First-principles data

crystal; symmetry; case; theory; E_vac − E_VBM [eV]
KLi3GeO4; P-1; (111) surface, ending in 2 Li over Li, from the bulk band edges; r2SCAN meta-GGA; 4.79